Calculated properties

r2SCAN on HSE06 geometries gives the C$_{\mathrm{N}}$-V$_{\mathrm{B}}$ associate in c-BN (charge 0, spin 1, about C3v symmetry, nucleus: N with 4 B at 1.56 to 1.58 Å, 2.46 Å from the atom with the most spin, mean of 6 alike) a C$_Q$(¹⁴N) of 0.20 MHz and an atomic spin population (Voronoi partitioning) of 0.040 electrons.